Simulation summary

With r2SCAN meta-GGA, we obtain for LiTi6C5O2 (space group R-3m, rhombohedral) a density of 4.64 g/cm³, an energy above competing phases of 4 meV/atom, a cohesive energy of 6.78 eV/atom and a states at Fermi level of 0.18 per eV per atom.
With r2SCAN meta-GGA, we obtain for Sc2ReRu (space group Fm-3m, cubic) (spin polarization neglected) a density of 9.36 g/cm³ and a states at Fermi level of 1.142 per eV per atom.
Calculations on LiI (space group I4/mmm) with r2SCAN+D4 yield a density of 4.03 g/cm³ and an energy above competing phases of 28 meV/atom. In experiments on LiI (B1, Fm-3m), the density is 4.06 g/cm³.
With r2SCAN meta-GGA, we obtain for Zr8Os (space group R-3, rhombohedral) (spin polarization neglected) a density of 7.71 g/cm³, a cohesive energy of 6.07 eV/atom and a states at Fermi level of 1.247 per eV per atom.
With r2SCAN meta-GGA, we obtain for ThPt2B2C (space group I4/mmm, tetragonal) a density of 13.63 g/cm³, an energy above competing phases of 33 meV/atom, a cohesive energy of 6.93 eV/atom and a states at Fermi level of 0.43 per eV per atom.
With DFT-LDA, we obtain for BaPdCu (space group P-6m2, hexagonal) a density of 7.37 g/cm³, an energy above competing phases of 106 meV/atom and a states at Fermi level of 0.40 per eV per atom.
With HSEsol, we obtain for CaIn4Te3 (space group I4/mcm, tetragonal) a density of 6.25 g/cm³ and an energy above competing phases of 95 meV/atom.
With r2SCAN meta-GGA, we obtain for Mn7Fe2S8 (space group R-3m, rhombohedral) a density of 3.86 g/cm³, an energy above competing phases of 126 meV/atom and a cohesive energy of 4.13 eV/atom.
With r2SCAN meta-GGA, we obtain for K2C8Br (space group R-3m, rhombohedral) a density of 2.23 g/cm³, an energy above competing phases of 7 meV/atom, a cohesive energy of 6.21 eV/atom and a states at Fermi level of 0.26 per eV per atom.
With r2SCAN meta-GGA, we obtain for FeNiP6 (space group C2/m) a density of 4.32 g/cm³, an energy above competing phases of -19 meV/atom, a cohesive energy of 4.11 eV/atom and a states at Fermi level of 0.04 per eV per atom.
Calculations on Sc4NbV3Ir8Sb8 (space group C2, monoclinic) with r2SCAN meta-GGA yield a density of 10.30 g/cm³, an energy above competing phases of 0 meV/atom and a cohesive energy of 5.58 eV/atom.
Calculations on WRuOs (space group Cmcm) (no spin) with r2SCAN meta-GGA yield a density of 18.17 g/cm³, a cohesive energy of 7.47 eV/atom and a states at Fermi level of 0.718 per eV per atom.